| Crystal | Space group | System | Method | Remark | Result |
|---|---|---|---|---|---|
| encounter complex for gas-phase conversion of ScH₂Cl and SiH₄ into ScH₃ and SiH₃Cl by ligand exchange | - | S = 0 | ωB97X-D3(BJ) | - | molar entropy at 298 K and 1 bar referenced to the isolated reactants -124.7 J/(mol K); r(Sc–Si) for the extra bond linking the two reactants 2.80 Å; Mayer bond order for the additional inter-reactant Sc-Si bond 0.35; r(Sc–H) for the extra bond linking the two reactants 2.29 Å; Mayer bond order for the additional inter-reactant Sc-H bond 0.13; r(H–Si) for the extra bond linking the two reactants 2.39 Å |
| O vacancy with added H and F near the interface of SiO2 on the polar faces of 4H-SiC | - | 0.9 Å inside the amorphous SiO₂ layer from interface 1, which it forms with the Si face ((0001)) of 4H-SiC | HISS | one site in one model; its depth differs with its charge; the same calculation in HSE06 missed its lab check | thermodynamic transition level ε(+2/0) relative to the 4H-SiC valence band maximum 1.55 eV |
| aqueous-phase addition reaction [WO₄]²⁻ + C₂H₆O₂ → [WO₃(C₂H₄O₂)(H₂O)]²⁻ | - | ligand, in any protonation state: ethylene glycol | ωB97M-V/SMD//B3LYP-D4 with no outer waters | not checked against measurements, and ωB97M-V/SMD's mean absolute error on binding constants is 9.3 log units | log K at 25 °C -6.4; standard free energy of reaction (ΔG°_r, 25 °C) 36.3 kJ mol⁻¹ |
| BN | F-43m | Cr on B's site, charge +1, spin 1, about Td symmetry, nucleus: B with 4 N at 1.54 to 1.57 Å, 2.62 Å from the atom with the most spin, mean of 12 alike | HSE | in a test radical the isotropic part was over 25% off the all-electron value | a_iso(¹¹B) 7.09 MHz; ¹¹B anisotropic hyperfine constant b (A∥ = a + 2b) 1.59 MHz |
| rhombohedral Bi₂Se₃ | R-3m | N interstitial | r²SCAN+rVV10 with HSE06 band edges | a lower state may be missing; spin-orbit coupling matters here, and is left out; a charge may not be stable; this method missed its lab check | double donor level (+/2+) above E_v 0.24 eV; double donor level (+/2+) below E_c 0.56 eV |
| zinc-blende GaP | F-43m | Ga vacancy next to a P vacancy, charge 0, atom: P with 3 Ga at 2.31 to 2.33 Å, 2.1 Å from the defect | PBEsol ΔSCF on r²SCAN geometries | such values missed their lab check, which had only other elements; one k-point can split like atoms by about 0.3 eV | P 2p core-level shift relative to the perfect crystal -0.83 eV |
| anatase cell of 16 TiO₂ units with Zn occupying 1 of the Ti sites and 1 of the interstitial sites | - | most favorable arrangement found, no external stress | r²SCAN+rVV10 | this method missed its lab check; the rutile cell can't hold a distortion that may lower it; these methods wrongly put other TiO2 phases below rutile | relative phase energy E − E(rutile) 12.2 meV per formula unit |
| Ge₄Se₃S | P-1 | Mo interstitial, ordered phase of the alloy | HSE | a lower state may be missing; a further charge may be stable; this method missed its lab check | highest stable charge q 3 e; q_min (lowest stable charge state) -2 e |